| crystal | system | method | remark | result |
|---|---|---|---|---|
| gaseous SeH(SMe) | name: hydrido(methanethiolato)selenium | ωB97M-V without VV10//ωB97X-D3(BJ) | - | dipole moment μ 1.53 D |
| gaseous Ir(hfac)3 | hfac: hexafluoroacetylacetonato | PBE0-D3(BJ) | - | μ 0.01 D; orbital energy of the HOMO -7.70 eV; calculated HOMO/LUMO gap, ΔE_H-L 4.42 eV; E_ZPVE 541.2 kJ mol⁻¹; standard molar entropy at 298 K 915 J/(mol K); harmonic wavenumber of the strongest infrared band 1246 1/cm |
| gaseous SeH(CF3) | name: hydrido(trifluoromethyl)selenium | ωB97M-V without VV10//ωB97X-D3(BJ) | - | dipole moment μ 1.54 D |
| neutral Mn atom interacting with a neutral Tl atom in vacuum | lowest electronic state found, positive when Tl carries the partial positive charge | scalar-relativistic r²SCAN | - | dipole moment μ at an interatomic distance of 0.3 Å -3.08 D; dipole moment μ at an interatomic distance of 0.35 Å 2.79 D; dipole moment μ at an interatomic distance of 0.4 Å 3.21 D; dipole moment μ at an interatomic distance of 0.45 Å 2.49 D; dipole moment μ at an interatomic distance of 0.5 Å 0.82 D; dipole moment μ at an interatomic distance of 0.6 Å -2.16 D |
| gaseous GePhCl3 | name: trichloro(phenyl)germane | ωB97M-V without VV10//ωB97X-D3(BJ) | - | dipole moment μ 3.51 D |
| gaseous SiCl2(NHtBu) | name: (tert-butylamido)dichlorosilicon | ωB97M-V without VV10//ωB97X-D3(BJ) | - | dipole moment μ 3.10 D |
| neutral Zn atom interacting with a neutral Cd atom in vacuum | lowest electronic state found, positive when Cd carries the partial positive charge | scalar-relativistic r²SCAN | the basis may hold a barely bound electron too tightly | dipole moment μ at an interatomic distance of 0.3 Å 0.31 D |
| an isolated pair of neutral Ca and Ir atoms | lowest electronic state found, positive if the Ir end is positive | scalar-relativistic r²SCAN | - | dipole moment μ at an interatomic distance of 0.3 Å 3.18 D; dipole moment μ at an interatomic distance of 0.35 Å 3.14 D; dipole moment μ at an interatomic distance of 0.4 Å 2.40 D; dipole moment μ at an interatomic distance of 0.45 Å 0.46 D; dipole moment μ at an interatomic distance of 0.5 Å -0.69 D; dipole moment μ at an interatomic distance of 0.6 Å -1.16 D |
| gaseous MoI3 | - | ωB97X-D3(BJ) | - | μ 0.00 D |
| neutral Pd atom interacting with a neutral Au atom in vacuum | lowest electronic state found, positive when Au carries the partial positive charge | scalar-relativistic r²SCAN | - | dipole moment μ at an interatomic distance of 0.9 Å -0.54 D; dipole moment μ at an interatomic distance of 1 Å 1.48 D; dipole moment μ at an interatomic distance of 1.1 Å -0.51 D; dipole moment μ at an interatomic distance of 1.2 Å -0.24 D; dipole moment μ at an interatomic distance of 1.3 Å -0.39 D; dipole moment μ at an interatomic distance of 1.4 Å -0.23 D |
| neutral Cl atom interacting with a neutral Tl atom in vacuum | lowest electronic state found, positive when Tl carries the partial positive charge | scalar-relativistic r²SCAN | - | dipole moment μ at an interatomic distance of 2.2 Å 2.23 D |
| neutral Rb atom interacting with a neutral Cs atom in vacuum | lowest electronic state found, positive when Cs carries the partial positive charge | scalar-relativistic r²SCAN | - | dipole moment μ at an interatomic distance of 1.4 Å -0.11 D; dipole moment μ at an interatomic distance of 1.5 Å -0.95 D; dipole moment μ at an interatomic distance of 1.6 Å -1.15 D; dipole moment μ at an interatomic distance of 1.8 Å -0.19 D; dipole moment μ at an interatomic distance of 2 Å 0.37 D; dipole moment μ at an interatomic distance of 2.2 Å 0.74 D |
| neutral Co atom interacting with a neutral Ba atom in vacuum | lowest electronic state found, positive when Ba carries the partial positive charge | scalar-relativistic r²SCAN | - | dipole moment μ at an interatomic distance of 2.2 Å 5.15 D |
| neutral K atom interacting with a neutral W atom in vacuum | lowest electronic state found, positive when W carries the partial positive charge | scalar-relativistic r²SCAN | - | dipole moment μ at an interatomic distance of 1.3 Å 0.02 D; dipole moment μ at an interatomic distance of 1.4 Å -0.45 D; dipole moment μ at an interatomic distance of 1.5 Å -1.01 D; dipole moment μ at an interatomic distance of 1.6 Å -1.89 D; dipole moment μ at an interatomic distance of 1.8 Å -5.70 D; dipole moment μ at an interatomic distance of 2 Å -5.89 D |
| gaseous SnBr4 | from the crystal with space group P21/c, 4 formula units per primitive cell | rev-vdW-DF2 | - | μ 0.00 D; lowest harmonic frequency ω_min 54 1/cm; mean Sn-Br bond length 2.475 angstrom |
| gaseous IrH(MeCp)I | - | ωB97X-D3(BJ) | - | μ 5.99 D |